Calculations on Al1 Ru1 Sc1 Zr1 (space group P4mm, tetragonal) with r²SCAN yield a Re(ε) at 633 nm of 11 and an imaginary part of the relative permittivity at 633 nm of 30.

With r2SCAN+rVV10, we obtain for Cs2MgI3Br (space group Immm) a number of 5p electrons per cesium atom in filled states of 6.0, a band center ε_5p − E_VBM of occupied Cs states of -6.98 eV, a number of 5p electrons per iodine atom in filled states of 5.7, a band center ε_5p − E_VBM of occupied I states of -0.87 eV, a number of 4p electrons per bromine atom in filled states of 5.8 and a band center ε_4p − E_VBM of occupied Br states of -1.70 eV.

With HSE, we obtain for Ni3(PO4)(P2O7) (space group P21/c) a calculated band gap of 1.02 eV.

Calculations on La3 Ni1 Pt2 (space group Pnma, orthorhombic) with r²SCAN yield a number of 5d electrons per platinum atom in filled states of 8.9 and a DOS-weighted average of E − E_F over occupied Pt 5d states of -3.62 eV.

Calculations on Sc1 Sn6 V6 (space group P6/mmm, hexagonal) with r²SCAN yield a CIE L* of 73, a color coordinate a* of 1, a CIELAB b* (+ yellow, − blue) of 4 and a C* of 4.

With r²SCAN, we obtain for Ag4 Ga3 Sr2 Zn1 (space group P-4m2, tetragonal) an interband part of Im ε(ω) at a photon energy of 3 eV of 4.1 and an interband part of Im ε(ω) at a photon energy of 5 eV of 4.3.

With r²SCAN, we obtain for Mo1 Pd3 (space group I4/mmm, tetragonal) an absorption cross section per unit volume of a small sphere in water from 400 to 700 nm of 6.4 μm²/μm³ and an absorption cross section per unit volume of a small sphere in water from 700 to 1350 nm of 2.9 μm²/μm³.

Calculations on Ge1 Rh1 V1 (space group Pnma, orthorhombic) with r²SCAN yield a magnetic moment per atom of 0.00 μB/atom.

With r2SCAN+U, we obtain for B2 Mg3 Mn3 O10 (space group P1, triclinic) a C24 of 3.8 GPa, a C25 of -5.0 GPa, a C26 of 2.6 GPa, a C34 of -1.9 GPa, a C35 of 16.5 GPa and a C36 of -11.1 GPa.

With r²SCAN, we obtain for Cr1 Mo1 V1 W2 (space group P2_1/m, monoclinic) an inverse volume compressibility of 239 GPa.

With r²SCAN, we obtain for Al3 La3 Mn1 Sn2 (space group P-62m, hexagonal) a plasma frequency of 1.81 eV, a v_F,rms of 2.58 ×10⁵ m/s, a product of electrical resistivity ρ and carrier mean free path λ of 41.2 ×10⁻¹⁶ Ω m², a lowest free-carrier plasma energy of 1.79 eV, a Drude plasma energy (maximum over directions) of 1.86 eV and a product of bulk resistivity and mean free path (ρ_0λ) along the optimal axis of 39.3 ×10⁻¹⁶ Ω m².

Calculations on O4 Ti1 Zr1 (space group P2_1/c, monoclinic) with r²SCAN yield an E(VB) − E(VB−1) of 0.47 eV.

Calculations on AuInSnSe3 (space group Cmcm) with r2SCAN+rVV10 yield a number of 5d electrons per gold atom in filled states of 9.6, a band center ε_5d − E_VBM of occupied Au states of -4.44 eV, a number of 5s electrons per indium atom in filled states of 1.0, a band center ε_5s − E_VBM of occupied In states of -6.63 eV, a number of 5p electrons per indium atom in filled states of 1.6 and a number of 5s electrons per tin atom in filled states of 1.8.

Calculations on C13H13AgN6O4 (space group P-1, triclinic) with r2SCAN+rVV10 yield an EFG tensor eigenvalue V_zz for Ag of 13.9 ×10²¹ V/m² and a silver electric field gradient (EFG) asymmetry parameter of 0.81.

With r²SCAN, we obtain for Mn1 Pt6 Rh5 (space group Immm, orthorhombic) a cell volume per atom of 14.5 A^3/atom.

Calculations on As1 Au1 Se1 (space group Pca2_1, orthorhombic) with r2SCAN+rVV10 yield a bulk-to-shear modulus ratio of 2.21, a longitudinal sound velocity v_L of 2.92 km/s, a transverse sound velocity of 1.55 km/s, a mean acoustic wave velocity of 1.73 km/s, a θ_Debye of 181 K and a κ_ph,min of 0.41 W/(m·K).

With r²SCAN, we obtain for Al1 Mg5 Zn6 (space group Immm, orthorhombic) (remark: elastically unstable) a C44 of 43.2 GPa, a C55 of -6.4 GPa and a C66 of 39.1 GPa.

Calculations on Cr1 F6 Mg1 Na1 (space group P-31c, trigonal) with r2SCAN+U yield an electron effective mass in the ab plane of 29 m_e.

With r2SCAN+U, we obtain for In6PuO12 (space group R-3) a cell volume per atom of 12.8 A^3/atom.

With r²SCAN, we obtain for Br1 Lu1 O3 Te1 (space group Pnma, orthorhombic) a calculated SOC-corrected minimum direct gap of 4.00 eV.

With r²SCAN, we obtain for Au5 Hf1 Pd4 (space group P-1, triclinic) a cell volume per atom of 16.6 A^3/atom.

Calculations on Ag1 Ce1 Cl6 Li1 (space group P-31c, trigonal) with r2SCAN+rVV10 shifted to the HSE06 gap yield a zero-frequency electronic refractive index of 2.05, a high-frequency dielectric constant ε_∞ of 4.22, an index of refraction n for 589 nm light of 2.36, a Δn (long-wavelength limit) of 0.005, a birefringence at 589 nm of 0.036 and a direct optical absorption onset E_onset at 1 μm⁻¹ of 2.36 eV.

With r²SCAN, we obtain for SrPdGa2 (space group Cmcm) a C44 of 20.2 GPa, a C55 of 44.6 GPa and a C66 of 17.5 GPa.

Calculations on Cd1 O4 V2 (space group I4_1/a, tetragonal) with r2SCAN+U yield a formation energy from the elements of -2.20 eV per atom.